First-principles data

CsPd₂Se₃ in R-3m, no. 166 by r²SCAN, of the electrons alone, at long wavelengths → Δn 1.403, refr. index 3.165
wurtzite-kesterite copper zinc silicon selenide by r²SCAN, of the electrons alone, at long wavelengths → Δn 0.044, refr. index 2.838
antimony selenide iodide in C2/m, no. 12 by r²SCAN, of the electrons alone → Δn 0.969, refr. index 3.010
Pb₃IF₅ in P4/nmm, no. 129 by r²SCAN, of the electrons alone, at long wavelengths → Δn 0.209, refr. index 2.038